According to transition-state theory on r²SCAN+rVV10, the reaction Hf(NMe2)4 → C8H23HfN4* + H* (by C-H scission; Hf(NMe2)4 = tetrakis(dimethylamido)hafnium) at a full inhibitor layer of butanethiol (bound by BuSH → C4H9S* + H*; 4.4 per nm²), less one molecule per cell, on clean (010) surface of orthorhombic NiSi (Pnma, b < a and b < c) (lateral cell area 1.13 nm², under 10 Pa of gas) (remark: not checked against measurements; crowded by its periodic images; the inhibitors move aside, over an unknown barrier; the reference layer relaxed to a lower form; the slab has a lower form; with estimated vibrations) has a log10 of the prefactor of the reaction from the adsorbed state in s⁻¹ at 250 °C of 7.0 and a log10 of the surface reaction rate constant relative to the adsorbed state, k in s⁻¹, T = 250 °C of -10.4.

At the transition-state theory on r²SCAN+rVV10 level, the reaction Co(CO)3(NO) → O* + C3CoNO3* on clean Co(0001) (lateral cell area 0.84 nm², under 10 Pa of gas) (remark: this method missed its lab check on sticking probabilities; with estimated vibrations) shows an Arrhenius activation energy E_a with the adsorbed state as initial state, T = 250 °C of 0.42 eV, a log10 of the prefactor of the reaction from the adsorbed state in s⁻¹ at 250 °C of 12.9, a log10 of the surface reaction rate constant relative to the adsorbed state, k in s⁻¹, T = 250 °C of 8.8, a base-10 logarithm of the reverse rate coefficient in s⁻¹ at 250 °C of -9.3 and a log10 of the reaction probability per impingement at T = 250 °C of 0.0.